crystal  symmetry  system  theory  remark  result  expt.
orthorhombic Be3ZnTe3S  Ima2  -  HSE06 hybrid DFT  -  density 4.856 g/cc; average distance from each atom to its closest neighbor 2.309 Å; lattice parameter a 7.851 Å; b 7.903 Å; cell length c 11.18 Å  -
MnZnF4  C2/c  -  r²SCAN50  -  calculated energy band gap 8.86 eV  -
CaAgAs  P63mc  -  r2SCAN meta-GGA  doubtful: it includes the strain energy of another functional's geometry  formation energy -0.85 eV atom⁻¹  -
monoclinic FeCoPd4Ni10  C2/m  -  GGA-PBEsol  -  net magnetization 0.74 Bohr magnetons per atom  -
monoclinic SrPb5Te6  C2/m  -  PET-MAD-S 1.6 (machine-learned potential)  without LO-TO splitting  ω_max(Γ) 122 cm⁻¹  -
WTiSi3C5  P3m1  -  GAM  doubtful: it includes the strain energy of another functional's geometry  formation energy 0.40 eV atom⁻¹  -
Ca3AsBrCl2  P4/mmm  -  GGA-PBEsol  -  hole effective mass (harmonic mean over directions) 0.371 m_0; arithmetic mean of the Voigt and Reuss shear moduli 26.10 GPa; VRH Young's modulus 64.34 GPa; elastic stiffness c11 93.66 GPa; elastic stiffness c12 11.37 GPa  -
tetragonal HfPtIn5  P4/mmm  -  HISS  -  calculated energy band gap 0.00 eV  -
orthorhombic Cd2FeHgTe4  Pmm2  +2.25% strain along the [010] axis, no transverse cell relaxation  PBEsol+DMFT  -  highest long-lived on-site d-electron moment in the paramagnetic (PM) phase 3.875 Bohr magnetons; largest instantaneous d-shell magnetic moment 3.898 Bohr magnetons  -
tetragonal Hf2Ti2IrCu  P4/mmm  biaxially strained by -1.2% in the (001) plane  vdW-DF-C09  -  density of states within about 0.2 eV of the Fermi energy 0.481 states/eV per atom  -
tetragonal TiRu4Al3  P4/mmm  -  mBEEF  -  density of states within about 0.2 eV of the Fermi energy 0.701 states/eV per atom  -
RuCo2CuAl4  R-3m  -  MACE-MPA-0 (machine-learned potential)  -  elastic stiffness c44 65.56 GPa; Poisson's ratio (Hill) 0.304; polycrystalline P-wave velocity 6.486 km s⁻¹; transverse wave speed cT in a polycrystalline solid 3.440 km s⁻¹; Debye temperature (elastic) 493.5 K  -
monoclinic Nb8Co4SnSb3  Cm  -  BEEF-vdW  -  density of states within about 0.4 eV of the Fermi energy 0.839 states/eV per atom  -
monoclinic C8H5NiS5  P21  external pressure of 6 GPa  AK13  -  maximum atom-resolved spin moment 0.429 Bohr magnetons  -
Na3VTe4  R3m  at 4.5 GPa  r2SCAN meta-GGA  -  volume per atom 26.4 Å^3/atom  -
Al3GaO4  C2  +2% biaxial strain in the (001) plane, other dimensions held  HSE06 hybrid DFT  -  calculated energy band gap 3.37 eV  -
orthorhombic PbCd3SeTe3  Pmm2  biaxially strained by +1% in the (001) plane  GLLB-SC  -  calculated energy band gap 1.85 eV  -
monoclinic C4H9PO4S  Pc  ε_[001] = +3%, uniaxial  r²SCAN+rVV10  -  calculated energy band gap 4.37 eV  -
tetragonal AuHg2AlS4  I-42m  -  GGA-PBEsol  -  volume per atom 22.9 Å^3/atom  -
tetragonal Pb4HgS5  I4  -  LAK  -  formation energy -0.61 eV atom⁻¹  -
hexagonal magnesium monosulfide  P63mc  -  GGA-PBEsol  -  frequency of the lowest Γ-point optical mode (negative values denote imaginary frequencies) 59.65 cm⁻¹; relative permittivity εr (electronic contribution, averaged over directions) 4.117; mean long-wavelength refractive index 2.029; double refraction (ne − no) 0.013  MgS (Fm-3m): refractive index = 2.268 (at 589 nm, 298 K); MgS (rock-salt, Fm-3m): electronic permittivity = 5.11
monoclinic Mg3Ga2P4  C2/c  external pressure of 6 GPa  r2SCAN meta-GGA  -  effective mass of electrons 0.33 m_0  -
monoclinic ordered MgPbSTe0.5Se0.5  Pm  -  SCAN  -  calculated energy band gap 1.56 eV  -
γ-gallium monoselenide  R3m  -  HLE17  -  effective mass of electrons 0.18 m_0  GaSe (phase not stated): electron mass = 0.3 m_e (along c, direct-gap conduction band minimum)